First-principles data

AuBa2IO2 (R-3m) by MACE-MPA-0 (machine-learned potential) (remark: without LO-TO splitting) => highest zone-center phonon frequency 536 cm⁻¹